* tetragonal LiZn₂InO₄ in I4/mmm, #139: r2SCAN net magnetization 0.00 μB/atom
* monoclinic Zn₇HfTaO₄N₅ in Cc, #9: r2SCAN net magnetization 0.00 μB/atom
* tetragonal SrSc₄Ru₃Sb in P4/nmm, #129: r2SCAN net magnetization 0.00 μB/atom
* Sc2TiN3 in I4/mmm: r2SCAN net magnetization 0.00 μB/atom
* orthorhombic MgZn₂O₃ in Immm, #71: r2SCAN net magnetization 0.00 μB/atom
* trigonal CsY₃Zr₅N₉ in P3m1, #156: r2SCAN+rVV10 net magnetization 0.00 μB/atom
* monoclinic AcZrO₂N in Pc, #7: r2SCAN net magnetization 0.00 μB/atom
* tetragonal Ba₂SrO(O₂)₂ in I4/mmm, #139: r2SCAN net magnetization 0.00 μB/atom
* orthorhombic RbSrGa(PO₄)₂ in C222, #21: r2SCAN net magnetization 0.00 μB/atom
* tetragonal Ac₄SbAs₂N in I4̄2d, #122: r2SCAN net magnetization 0.00 μB/atom
* rhombohedral La₃Ir₄ in R3̄, #148: r2SCAN net magnetization 0.00 μB/atom
* hexagonal HfTa₂C₃ in P6₃mc, #186: r2SCAN net magnetization 0.00 μB/atom